Calculated properties

Crystal  Space group  Functional  Result
CuZnBr4  I-4  HSE06  largest absolute integrated magnetization in any Cu atomic sphere 0.59 μ_B
Cl8 Co2 Cs1 Rh1  R-3  HSE06  largest absolute integrated magnetization in any Co atomic sphere 2.57 μ_B